a Si dangling bond (back-bonded to two Ge and one O) near the HfO₂/SiO₂/Si₀.₇₅Ge₀.₂₅(001) interface with Si₀.₇₅Ge₀.₂₅ strained to Si (0.4 Å into the Si0.75Ge0.25 from interface 4, the lower (001) face of Si0.75Ge0.25 against SiO2, total charge 0, reaction: Si• + HF → Si-F + H) was studied in HISS (remark: one path at one site in one model; the released atom ends up bonded, not free; an end point may not be fully relaxed; not checked against measurements), where its EFS − E(DB⁰) − E(HF, gas) equals -1.91 eV.